* a-WO3 (4.1 OH nm⁻²), modelling the native oxide of tungsten, bearing the surface product of O-H* + MoOF4 → O-MoOF3* + HF, reaction MoOF3* + H2 → MoHOF2* + HF, 1.46 nm² cell: r2SCAN+rVV10 (remark: one patch of a glass that a learned potential made; the precursor's own reaction is doubtful) d(Mo–H) of the new bond in the product 1.70 angstrom